Simulation summary

HSE06 + spin-orbit coupling run on Ca1 Ge1 Zn1 (#194), mobile holes (h⁺) finished: Seebeck coefficient S at T = 900 K and doping concentration 1e+18 cm⁻³ = -28 uV/K, Seebeck coefficient S at T = 900 K and doping concentration 1e+19 cm⁻³ = -24 uV/K, Seebeck coefficient S at T = 900 K and doping concentration 1e+20 cm⁻³ = 15 uV/K
HSE06 + spin-orbit coupling run on LT-ZrMo₂O₈, n-type carriers finished: Seebeck coefficient S at T = 900 K and doping concentration 1e+18 cm⁻³ = -642 uV/K, Seebeck coefficient S at T = 900 K and doping concentration 1e+19 cm⁻³ = -444 uV/K, Seebeck coefficient S at T = 900 K and doping concentration 1e+20 cm⁻³ = -252 uV/K, Seebeck coefficient S at T = 900 K and doping concentration 1e+21 cm⁻³ = -102 uV/K
HSE06 + spin-orbit coupling run on Li2 O4 Te1 (#91), mobile holes (h⁺) (remark: The holes are so heavy that they may hop rather than move in bands, which the calculation assumes) finished: Seebeck coefficient S at T = 900 K and doping concentration 1e+18 cm⁻³ = 888 uV/K, Seebeck coefficient S at T = 900 K and doping concentration 1e+19 cm⁻³ = 690 uV/K, Seebeck coefficient S at T = 900 K and doping concentration 1e+20 cm⁻³ = 492 uV/K, Seebeck coefficient S at T = 900 K and doping concentration 1e+21 cm⁻³ = 295 uV/K
HSE06 + spin-orbit coupling run on Cs1 Na1 O3 Ti1 (#63), mobile holes (h⁺) finished: Seebeck coefficient S at T = 900 K and doping concentration 1e+18 cm⁻³ = 821 uV/K, Seebeck coefficient S at T = 900 K and doping concentration 1e+19 cm⁻³ = 623 uV/K, Seebeck coefficient S at T = 900 K and doping concentration 1e+20 cm⁻³ = 424 uV/K, Seebeck coefficient S at T = 900 K and doping concentration 1e+21 cm⁻³ = 230 uV/K
HSE06 + spin-orbit coupling run on Ag1 F5 Ti1 (#71), mobile holes (h⁺) finished: Seebeck coefficient S at T = 900 K and doping concentration 1e+18 cm⁻³ = 843 uV/K, Seebeck coefficient S at T = 900 K and doping concentration 1e+19 cm⁻³ = 645 uV/K, Seebeck coefficient S at T = 900 K and doping concentration 1e+20 cm⁻³ = 446 uV/K, Seebeck coefficient S at T = 900 K and doping concentration 1e+21 cm⁻³ = 246 uV/K
r²SCAN + spin-orbit coupling run on Ba2 Br1 N1 (#166), mobile holes (h⁺) (remark: The undoped crystal's own electrons and holes change the coefficient by 10 μV/K or more up to 10¹⁸ per cm³ at 900 K, and the second set's often at heavier doping and lower temperature too. Those values hang on the gap, and on giving electrons and holes the same relaxation time. r2SCAN usually makes a gap too narrow. HSE06 gives these bands a gap of 1.90 eV) finished: Seebeck coefficient S at T = 900 K and doping concentration 1e+18 cm⁻³ = 494 uV/K, Seebeck coefficient S at T = 900 K and doping concentration 1e+19 cm⁻³ = 613 uV/K, Seebeck coefficient S at T = 900 K and doping concentration 1e+20 cm⁻³ = 419 uV/K, Seebeck coefficient S at T = 900 K and doping concentration 1e+21 cm⁻³ = 224 uV/K
r²SCAN + spin-orbit coupling run on K2Au2SnS4 (P-1), electrons finished: Seebeck coefficient S at T = 900 K and doping concentration 1e+18 cm⁻³ = -576 uV/K, Seebeck coefficient S at T = 900 K and doping concentration 1e+19 cm⁻³ = -379 uV/K, Seebeck coefficient S at T = 900 K and doping concentration 1e+20 cm⁻³ = -199 uV/K, Seebeck coefficient S at T = 900 K and doping concentration 1e+21 cm⁻³ = -92 uV/K
r²SCAN + spin-orbit coupling run on Ca3 F2 Sn1 (#63), mobile holes (h⁺) (remark: The undoped crystal's own electrons and holes change the coefficient by 10 μV/K or more up to 10¹⁸ per cm³ at 900 K, and the second set's often at heavier doping and lower temperature too. Those values hang on the gap, and on giving electrons and holes the same relaxation time. r2SCAN usually makes a gap too narrow. HSE06 gives these bands a gap of 1.39 eV) finished: Seebeck coefficient S at T = 900 K and doping concentration 1e+18 cm⁻³ = 540 uV/K, Seebeck coefficient S at T = 900 K and doping concentration 1e+19 cm⁻³ = 552 uV/K, Seebeck coefficient S at T = 900 K and doping concentration 1e+20 cm⁻³ = 358 uV/K, Seebeck coefficient S at T = 900 K and doping concentration 1e+21 cm⁻³ = 180 uV/K
HSE06 + spin-orbit coupling run on S1 Sc1 Se1 (#2), n-type carriers finished: Seebeck coefficient S at T = 900 K and doping concentration 1e+18 cm⁻³ = -732 uV/K, Seebeck coefficient S at T = 900 K and doping concentration 1e+19 cm⁻³ = -534 uV/K, Seebeck coefficient S at T = 900 K and doping concentration 1e+20 cm⁻³ = -335 uV/K, Seebeck coefficient S at T = 900 K and doping concentration 1e+21 cm⁻³ = -131 uV/K
r²SCAN + spin-orbit coupling run on Ca1 F6 Ge1 (#225), mobile holes (h⁺) (remark: The holes are so heavy that they may hop rather than move in bands, which the calculation assumes) finished: Seebeck coefficient S at T = 900 K and doping concentration 1e+18 cm⁻³ = 911 uV/K, Seebeck coefficient S at T = 900 K and doping concentration 1e+19 cm⁻³ = 713 uV/K, Seebeck coefficient S at T = 900 K and doping concentration 1e+20 cm⁻³ = 514 uV/K, Seebeck coefficient S at T = 900 K and doping concentration 1e+21 cm⁻³ = 316 uV/K
HSE06 + spin-orbit coupling run on O3 Sr1 Zr1 (#63), n-type carriers finished: Seebeck coefficient S at T = 900 K and doping concentration 1e+18 cm⁻³ = -649 uV/K, Seebeck coefficient S at T = 900 K and doping concentration 1e+19 cm⁻³ = -452 uV/K, Seebeck coefficient S at T = 900 K and doping concentration 1e+20 cm⁻³ = -264 uV/K, Seebeck coefficient S at T = 900 K and doping concentration 1e+21 cm⁻³ = -127 uV/K
r²SCAN + spin-orbit coupling run on wolframite-type ScNbO₄, mobile holes (h⁺) finished: Seebeck coefficient S at T = 900 K and doping concentration 1e+18 cm⁻³ = 879 uV/K, Seebeck coefficient S at T = 900 K and doping concentration 1e+19 cm⁻³ = 680 uV/K, Seebeck coefficient S at T = 900 K and doping concentration 1e+20 cm⁻³ = 482 uV/K, Seebeck coefficient S at T = 900 K and doping concentration 1e+21 cm⁻³ = 285 uV/K
r²SCAN + spin-orbit coupling run on Ba2 Ca1 O6 U1 (#14), mobile holes (h⁺) finished: Seebeck coefficient S at T = 900 K and doping concentration 1e+18 cm⁻³ = 812 uV/K, Seebeck coefficient S at T = 900 K and doping concentration 1e+19 cm⁻³ = 613 uV/K, Seebeck coefficient S at T = 900 K and doping concentration 1e+20 cm⁻³ = 415 uV/K, Seebeck coefficient S at T = 900 K and doping concentration 1e+21 cm⁻³ = 215 uV/K
r²SCAN + spin-orbit coupling run on ScCuSi (Pnma), electrons (remark: The undoped crystal's own electrons and holes change the coefficient by 10 μV/K or more up to 10²¹ per cm³ at 300 K, up to 10²¹ at 600 K and up to 10²¹ at 900 K, and the second set's often at heavier doping and lower temperature too. Those values, of which some even have their sign reversed, hang on the overlap, and on giving electrons and holes the same relaxation time. r2SCAN can close a real gap. HSE06 gives these bands no gap) finished: Seebeck coefficient S at T = 900 K and doping concentration 1e+18 cm⁻³ = 5 uV/K, Seebeck coefficient S at T = 900 K and doping concentration 1e+19 cm⁻³ = 5 uV/K, Seebeck coefficient S at T = 900 K and doping concentration 1e+20 cm⁻³ = 4 uV/K, Seebeck coefficient S at T = 900 K and doping concentration 1e+21 cm⁻³ = -9 uV/K
HSE06 + spin-orbit coupling run on luzonite (Cu₃AsS₄), mobile holes (h⁺) finished: Seebeck coefficient S at T = 900 K and doping concentration 1e+18 cm⁻³ = 185 uV/K, Seebeck coefficient S at T = 900 K and doping concentration 1e+19 cm⁻³ = 489 uV/K, Seebeck coefficient S at T = 900 K and doping concentration 1e+20 cm⁻³ = 333 uV/K, Seebeck coefficient S at T = 900 K and doping concentration 1e+21 cm⁻³ = 151 uV/K
HSE06 + spin-orbit coupling run on Cd1 Cu2 Ge1 S4 (#121), mobile holes (h⁺) finished: Seebeck coefficient S at T = 900 K and doping concentration 1e+18 cm⁻³ = 745 uV/K, Seebeck coefficient S at T = 900 K and doping concentration 1e+19 cm⁻³ = 546 uV/K, Seebeck coefficient S at T = 900 K and doping concentration 1e+20 cm⁻³ = 350 uV/K, Seebeck coefficient S at T = 900 K and doping concentration 1e+21 cm⁻³ = 166 uV/K
HSE06 + spin-orbit coupling run on Ag1 Pt2 S4 (#10), n-type carriers finished: Seebeck coefficient S at T = 900 K and doping concentration 1e+18 cm⁻³ = -618 uV/K, Seebeck coefficient S at T = 900 K and doping concentration 1e+19 cm⁻³ = -428 uV/K, Seebeck coefficient S at T = 900 K and doping concentration 1e+20 cm⁻³ = -240 uV/K, Seebeck coefficient S at T = 900 K and doping concentration 1e+21 cm⁻³ = -100 uV/K
r²SCAN + spin-orbit coupling run on H10 Mg3 Rb4 (#64), mobile holes (h⁺) finished: Seebeck coefficient S at T = 900 K and doping concentration 1e+18 cm⁻³ = 773 uV/K, Seebeck coefficient S at T = 900 K and doping concentration 1e+19 cm⁻³ = 574 uV/K, Seebeck coefficient S at T = 900 K and doping concentration 1e+20 cm⁻³ = 376 uV/K, Seebeck coefficient S at T = 900 K and doping concentration 1e+21 cm⁻³ = 182 uV/K
r²SCAN + spin-orbit coupling run on ordered GeTe₀.₅Se₀.₅ (#166), n-type carriers (remark: The undoped crystal's own electrons and holes change the coefficient by 10 μV/K or more up to 10¹⁸ per cm³ at 300 K, up to 10¹⁹ at 600 K and up to 10²⁰ at 900 K, and the second set's often at heavier doping and lower temperature too. Those values, of which some even have their sign reversed, hang on the gap, and on giving electrons and holes the same relaxation time. r2SCAN usually makes a gap too narrow. HSE06 gives these bands a gap of 0.44 eV) finished: Seebeck coefficient S at T = 900 K and doping concentration 1e+18 cm⁻³ = 33 uV/K, Seebeck coefficient S at T = 900 K and doping concentration 1e+19 cm⁻³ = -87 uV/K, Seebeck coefficient S at T = 900 K and doping concentration 1e+20 cm⁻³ = -341 uV/K, Seebeck coefficient S at T = 900 K and doping concentration 1e+21 cm⁻³ = -204 uV/K
r²SCAN + spin-orbit coupling run on half-Heusler HoPtBi, mobile holes (h⁺) (remark: The undoped crystal's own electrons and holes change the coefficient by 10 μV/K or more up to 10¹⁹ per cm³ at 300 K, up to 10²⁰ at 600 K and up to 10²⁰ at 900 K, and the second set's often at heavier doping and lower temperature too. Those values, of which some even have their sign reversed, hang on the overlap, and on giving electrons and holes the same relaxation time. In the DFT code and without spin-orbit coupling, HSE06 gives these bands no gap) finished: Seebeck coefficient S at T = 900 K and doping concentration 1e+18 cm⁻³ = -57 uV/K, Seebeck coefficient S at T = 900 K and doping concentration 1e+19 cm⁻³ = -49 uV/K, Seebeck coefficient S at T = 900 K and doping concentration 1e+20 cm⁻³ = 34 uV/K
HSE06 + spin-orbit coupling run on Ag2 Ba1 S2 Se2 Sn1 (#5), mobile holes (h⁺) finished: Seebeck coefficient S at T = 900 K and doping concentration 1e+18 cm⁻³ = 528 uV/K, Seebeck coefficient S at T = 900 K and doping concentration 1e+19 cm⁻³ = 333 uV/K, Seebeck coefficient S at T = 900 K and doping concentration 1e+20 cm⁻³ = 154 uV/K
HSE06 + spin-orbit coupling run on ScCuGe (P-62m), electrons finished: Seebeck coefficient S at T = 900 K and doping concentration 1e+18 cm⁻³ = -15 uV/K, Seebeck coefficient S at T = 900 K and doping concentration 1e+19 cm⁻³ = -16 uV/K, Seebeck coefficient S at T = 900 K and doping concentration 1e+20 cm⁻³ = -17 uV/K, Seebeck coefficient S at T = 900 K and doping concentration 1e+21 cm⁻³ = -19 uV/K
HSE06 + spin-orbit coupling run on As1 Mg1 Sb1 Sr2 (#36), mobile holes (h⁺) finished: Seebeck coefficient S at T = 900 K and doping concentration 1e+18 cm⁻³ = 633 uV/K, Seebeck coefficient S at T = 900 K and doping concentration 1e+19 cm⁻³ = 437 uV/K, Seebeck coefficient S at T = 900 K and doping concentration 1e+20 cm⁻³ = 246 uV/K, Seebeck coefficient S at T = 900 K and doping concentration 1e+21 cm⁻³ = 92 uV/K
r²SCAN + spin-orbit coupling run on Ag3 S1 Se3 V1 (#160), mobile holes (h⁺) (remark: The undoped crystal's own electrons and holes change the coefficient by 10 μV/K or more up to 10¹⁸ per cm³ at 600 K and up to 10¹⁹ at 900 K, and the second set's often at heavier doping and lower temperature too. Those values hang on the gap, and on giving electrons and holes the same relaxation time. r2SCAN usually makes a gap too narrow. HSE06 gives these bands a gap of 1.53 eV) finished: Seebeck coefficient S at T = 900 K and doping concentration 1e+18 cm⁻³ = 410 uV/K, Seebeck coefficient S at T = 900 K and doping concentration 1e+19 cm⁻³ = 447 uV/K, Seebeck coefficient S at T = 900 K and doping concentration 1e+20 cm⁻³ = 325 uV/K, Seebeck coefficient S at T = 900 K and doping concentration 1e+21 cm⁻³ = 144 uV/K
r²SCAN + spin-orbit coupling run on Al2 Se4 Zn1 (#227), n-type carriers finished: Seebeck coefficient S at T = 900 K and doping concentration 1e+18 cm⁻³ = -626 uV/K, Seebeck coefficient S at T = 900 K and doping concentration 1e+19 cm⁻³ = -429 uV/K, Seebeck coefficient S at T = 900 K and doping concentration 1e+20 cm⁻³ = -238 uV/K, Seebeck coefficient S at T = 900 K and doping concentration 1e+21 cm⁻³ = -86 uV/K
r²SCAN + spin-orbit coupling run on γ-GaSe, mobile holes (h⁺) finished: Seebeck coefficient S at T = 900 K and doping concentration 1e+18 cm⁻³ = 579 uV/K, Seebeck coefficient S at T = 900 K and doping concentration 1e+19 cm⁻³ = 382 uV/K, Seebeck coefficient S at T = 900 K and doping concentration 1e+20 cm⁻³ = 194 uV/K, Seebeck coefficient S at T = 900 K and doping concentration 1e+21 cm⁻³ = 60 uV/K
HSE06 + spin-orbit coupling run on Ba3CaGe2O8 (P-3m1), holes (remark: The holes are so heavy that they may hop rather than move in bands, which the calculation assumes) finished: Seebeck coefficient S at T = 900 K and doping concentration 1e+18 cm⁻³ = 910 uV/K, Seebeck coefficient S at T = 900 K and doping concentration 1e+19 cm⁻³ = 711 uV/K, Seebeck coefficient S at T = 900 K and doping concentration 1e+20 cm⁻³ = 513 uV/K, Seebeck coefficient S at T = 900 K and doping concentration 1e+21 cm⁻³ = 318 uV/K
HSE06 + spin-orbit coupling run on As1 In2 O5 (#2), mobile holes (h⁺) finished: Seebeck coefficient S at T = 900 K and doping concentration 1e+18 cm⁻³ = 790 uV/K, Seebeck coefficient S at T = 900 K and doping concentration 1e+19 cm⁻³ = 592 uV/K, Seebeck coefficient S at T = 900 K and doping concentration 1e+20 cm⁻³ = 393 uV/K, Seebeck coefficient S at T = 900 K and doping concentration 1e+21 cm⁻³ = 196 uV/K
r²SCAN + spin-orbit coupling run on SrTeO3·H2O (P21/c), holes (remark: The holes are so heavy that they may hop rather than move in bands, which the calculation assumes) finished: Seebeck coefficient S at T = 900 K and doping concentration 1e+18 cm⁻³ = 798 uV/K, Seebeck coefficient S at T = 900 K and doping concentration 1e+19 cm⁻³ = 600 uV/K, Seebeck coefficient S at T = 900 K and doping concentration 1e+20 cm⁻³ = 402 uV/K, Seebeck coefficient S at T = 900 K and doping concentration 1e+21 cm⁻³ = 204 uV/K
HSE06 + spin-orbit coupling run on beta-NaFeO2-type MgSnN₂, mobile holes (h⁺) finished: Seebeck coefficient S at T = 900 K and doping concentration 1e+18 cm⁻³ = 755 uV/K, Seebeck coefficient S at T = 900 K and doping concentration 1e+19 cm⁻³ = 557 uV/K, Seebeck coefficient S at T = 900 K and doping concentration 1e+20 cm⁻³ = 362 uV/K, Seebeck coefficient S at T = 900 K and doping concentration 1e+21 cm⁻³ = 188 uV/K
r²SCAN + spin-orbit coupling run on Pt1 Se1 Sn1 (#29), n-type carriers (remark: The undoped crystal's own electrons and holes change the coefficient by 10 μV/K or more up to 10¹⁸ per cm³ at 600 K and up to 10¹⁹ at 900 K, and the second set's often at heavier doping and lower temperature too. Those values hang on the gap, and on giving electrons and holes the same relaxation time. r2SCAN usually makes a gap too narrow. HSE06 gives these bands a gap of 0.67 eV) finished: Seebeck coefficient S at T = 900 K and doping concentration 1e+18 cm⁻³ = -119 uV/K, Seebeck coefficient S at T = 900 K and doping concentration 1e+19 cm⁻³ = -249 uV/K, Seebeck coefficient S at T = 900 K and doping concentration 1e+20 cm⁻³ = -223 uV/K, Seebeck coefficient S at T = 900 K and doping concentration 1e+21 cm⁻³ = -102 uV/K
r²SCAN + spin-orbit coupling run on As1 O6 Sr1 V1 (#163), n-type carriers finished: Seebeck coefficient S at T = 900 K and doping concentration 1e+18 cm⁻³ = -709 uV/K, Seebeck coefficient S at T = 900 K and doping concentration 1e+19 cm⁻³ = -511 uV/K, Seebeck coefficient S at T = 900 K and doping concentration 1e+20 cm⁻³ = -313 uV/K, Seebeck coefficient S at T = 900 K and doping concentration 1e+21 cm⁻³ = -120 uV/K